Calculated properties

According to PBEsol on HSE06 geometries, Ti on Si's site in 4H-SiC (space group P63mc) (4H polytype, charge -1, spin 1/2, on the quasi-cubic site of Si, about C1 symmetry, nucleus: Si with 4 C at 1.83 to 1.90 Å, 3.15 Å from the atom with the most spin) (remark: not fully relaxed; sensitive to the k-mesh; the isotropic part lacks core polarization) has a Fermi-contact hyperfine coupling a for silicon-29 of -20.8 MHz and a ²⁹Si anisotropic hyperfine parameter b (with A∥ = a + 2b) of -0.90 MHz.

According to HSE06 hybrid DFT, interstitial iron diffusion in low quartz (SiO2) (path: the lowest for long-range travel along one line, charge +2) (remark: not checked against measurements) has a migration energy barrier of 0.07 eV and a migration volume (positive if pressure raises the barrier) of 1.2 Å³.

According to transition-state theory on r2SCAN+rVV10, the reaction N-H* + WOCl4 → N-WCl4(OH)* on a-Si3N4 with 4.3 NH2/nm² and 4.3 NH/nm² (lateral cell area 1.16 nm², under 10 Pa of gas) (remark: this method missed its lab check on sticking probabilities; includes a surface proton's move; its edge-sharing tetrahedra may be unusually reactive; one patch of a glass that a learned potential made; other bonds change too; the product can fall back, so it assumes a further step that takes 1 s; the slab has a lower form) has a log10(net TOF / s⁻¹) at 150 °C, without competing reactions of -4.6, a log10(net TOF / s⁻¹) at 250 °C, without competing reactions of -3.7, a log10(net TOF / s⁻¹) at 350 °C, without competing reactions of -3.2 and a log10(net TOF / s⁻¹) at 450 °C, without competing reactions of -4.1.

According to HSE06 ΔSCF on r2SCAN+rVV10 geometries, a Si atom (in C3H7Cl2Si; bonded to C and 2 Cl, and to 2 O of the surface) of reacted Si(nPr)Cl3 (split into C3H7Cl2Si (on O and Zr) and Cl (on Zr)) on hydroxylated monoclinic ZrO2(-111), with 4.5 bridging OH per nm² (coverage 0.75 per nm²) (remark: not checked against measurements; other products may be lower) has a core-level Si 2p3/2 binding-energy shift (relative to Si bonded to C and 3 Cl in gaseous Si(nPr)Cl3) of -1.57 eV.